First-principles data

r²SCAN with HSE06 band edges predicts that titanium replacing boron (Ti$_{B}$) in zinc blende boron nitride (remark: this method missed its lab check on levels) has a ZPL position for hole capture by a center of charge 0 of 3.65 eV, a reorganization energy for hole capture by the q = 0 defect of 0.51 eV, an average vibrational quantum for hole capture by a center of charge 0 of 127 meV, a lower bound on the electron–phonon coupling strength (Huang–Rhys S) for hole capture at defect charge 0 of 4.0, a classical hole capture barrier (q = 0) of 4.87 eV and a spectral width of the emission at room temperature (h⁺ capture, initial q = 0) of 0.60 eV.
DD-RSH-CAM gives chromium replacing magnesium (Cr$_{Mg}$) in magnesium aluminate spinel (remark: this method missed its lab check on levels) a ZPL position for hole capture by a center of charge 0 of 4.78 eV, a reorganization energy for hole capture by the q = 0 defect of 1.50 eV, an average vibrational quantum for hole capture by a center of charge 0 of 85 meV, a lower bound on the electron–phonon coupling strength (Huang–Rhys S) for hole capture at defect charge 0 of 17.6, a classical hole capture barrier (q = 0) of 1.80 eV and a peak emission energy E$_{em}$ for hole capture at charge 0 (if radiative) of 3.28 eV.
DD-RSH-CAM gives calcium replacing silicon (Ca$_{Si}$) in ordered Ge$_{0.25}$Si$_{0.75}$ (P-4m2) (an ordered alloy, on the 2g site with 2 Si + 2 Ge neighbours at a mean 2.38 Å) (remark: may be too deep; this method missed its lab check on levels) a ZPL (e⁻ capture at q = 0) of 0.47 eV.
r²SCAN with HSE06 band edges predicts that chromium at an interstitial site (Cr$_{i}$) in hafnium oxide (HfO$_{2}$) (Pca2$_{1}$) (remark: a lower state may be missing; a charge may not be stable) has a ZPL position for hole capture by a center of charge +2 of 3.67 eV, a reorganization energy for hole capture by the q = +2 defect of 1.12 eV, an average vibrational quantum for hole capture by a center of charge +2 of 58 meV, a classical hole capture barrier (q = +2) of 1.44 eV and a spectral width of the emission at room temperature (h⁺ capture, initial q = +2) of 0.67 eV.
DD-RSH-CAM predicts that magnesium replacing silicon (Mg$_{Si}$) in β-silicon nitride has a ZPL (e⁻ capture at q = -1) of 4.71 eV, a lattice reorganization energy λ (e⁻ capture, initial q = -1) of 1.03 eV, a mean phonon energy of the q → q − 1 electron-capture transition with q = -1 of 93 meV, a lower limit on the Huang–Rhys factor for electron capture by a center of charge -1 of 11.1, a classical nonradiative multiphonon (NMP) barrier for electron capture in charge state -1 of 3.29 eV and a free-to-bound emission peak (radiative electron capture, initial q = -1) of 3.68 eV.
hybrid DFT (HSE06) predicts that interstitial F in ZnInGaO4 (R3m) (remark: a lower state may be missing; this method missed its lab check on levels) has a ZPL (e⁻ capture at q = 0) of 1.97 eV and a lattice reorganization energy λ (e⁻ capture, initial q = 0) of 2.31 eV.
hybrid DFT (HSE06) gives iron replacing silicon (Fe$_{Si}$) in 4H-silicon carbide (P6$_{3}$mc) (on the 2b site with 4 C neighbours at a mean 1.89 Å) (remark: this method missed its lab check on levels) a ZPL (e⁻ capture at q = 0) of 2.19 eV, a lattice reorganization energy λ (e⁻ capture, initial q = 0) of 0.28 eV, a mean phonon energy of the q → q − 1 electron-capture transition with q = 0 of 88 meV, a lower limit on the Huang–Rhys factor for electron capture by a center of charge 0 of 3.2, a classical nonradiative multiphonon (NMP) barrier for electron capture in charge state 0 of 3.22 eV and a free-to-bound emission peak (radiative electron capture, initial q = 0) of 1.91 eV.
DD-RSH-CAM predicts that palladium replacing tungsten (Pd$_{W}$) in 2H-tungsten disulfide has a ZPL (e⁻ capture at q = 0) of 0.95 eV.